{"formula": "KPdAu₃C₆N₆", "sg": "No. 149", "xc": "BEEF-vdW", "remark": "doubtful: a missing or small moment may come from starting with too little spin, or none", "ΔE_f [eV atom⁻¹]": 0.25}
{"formula": "C₇H₅As", "sg": "No. 7", "xc": "r²SCAN+D3(BJ)", "computed direct band gap [eV]": 2.994}
{"formula": "epsilon-Ag3Sn", "sg": "Pmmn", "case": "+4.5% shear strain between [010] and [001]", "xc": "hybrid DFT (HSE06)", "N(E) within ~0.2 eV of E_F [states/eV per atom]": 0.228, "strain-induced change in total energy [meV atom⁻¹]": 3.294, "shear stress τ [GPa]": 1.146}
{"formula": "PtMn7", "sg": "P-6m2", "case": "on the lattice of PtNi7", "xc": "DFT (r2SCAN)", "remark": "doubtful", "N(E) within ~0.2 eV of E_F [states/eV per atom]": 1.019, "spin polarization around the Fermi energy [%]": 2.98, "maximum site-projected spin moment [Bohr magnetons]": 2.938}
{"formula": "Hf₃Cr₂In₃", "sg": "No. 71", "case": "ISPIN = 1", "xc": "DFT (r2SCAN)", "computed VBM–CBM gap [eV]": 0.00}
{"formula": "MgIr₄Ga₃", "sg": "No. 166", "case": "8 GPa", "xc": "DFT (PBEsol)", "atomic volume [Å^3/atom]": 13.4}
{"formula": "MgCdHfO₄", "sg": "No. 74", "xc": "DFT (r2SCAN)", "ΔE_f [eV atom⁻¹]": -2.88}
{"formula": "TaVTi2Se8", "sg": "P-1", "xc": "HISS", "maximum site-projected spin moment [Bohr magnetons]": 1.900}
{"formula": "La₆Bi₃PTe₂", "sg": "No. 12", "xc": "hybrid DFT (HSE06)", "N(E) within ~0.4 eV of E_F [states/eV per atom]": 0.299}
{"formula": "La2W", "sg": "I4/mmm", "xc": "HSE03", "computed VBM–CBM gap [eV]": 0.00}
{"formula": "VWS₃Se", "sg": "No. 156", "case": "2 GPa", "xc": "rVV10", "atomic volume [Å^3/atom]": 18.2}
{"formula": "AuNiF₆", "sg": "No. 148", "xc": "DFT (r2SCAN)", "computed VBM–CBM gap [eV]": 0.00}
{"formula": "ordered Li₄Sn₀.₅Si₀.₅O₄", "sg": "No. 38", "xc": "DFT (r2SCAN)", "remark": "doubtful", "directional harmonic mean hole mass ⟨1/m_h*⟩⁻¹ [m₀]": 8.668}
{"formula": "Zr₂NbS₃Te₃", "sg": "No. 156", "xc": "r²SCAN+D3(BJ)", "atomic volume [Å^3/atom]": 25.1}
{"formula": "Cd₃Be₂STe₄", "sg": "No. 8", "xc": "PBEsol+D3(BJ)", "remark": "doubtful", "directional harmonic mean hole mass ⟨1/m_h*⟩⁻¹ [m₀]": 0.265}
{"formula": "Pd₆SbTe₂", "sg": "No. 107", "case": "+1% (001) biaxial strain", "xc": "DFT (PBEsol)", "N(E) within ~0.2 eV of E_F [states/eV per atom]": 0.533, "strain-induced change in total energy [meV atom⁻¹]": 0.665, "average in-plane stress (tensile positive) [GPa]": 0.903}